Simulation summary

| Compound | Symmetry | Method | Formation energy [eV/atom] |
|---|---|---|---|
| PtAg7 | Fm-3m, cubic | r2SCAN | -0.03 |
| lanthanum cerate | Fd-3m, cubic | r²SCAN+rVV10 | -3.73 |
| Sc3Se3S | Cm, monoclinic | r2SCAN | -2.03 |
| Al2Ge2O7 | C2/c, monoclinic | r²SCANh | -2.50 |
| Tl4As2O7 | P-3m1, trigonal | r²SCAN+rVV10 | -1.23 |
| Fe3Ag | Pm-3m | r2SCAN | 0.33 |
| Li5Ni3N3 | P-62m, hexagonal | r2SCAN | -0.41 |
| LaAuO3 | Pbcm, orthorhombic | r2SCAN | -2.09 |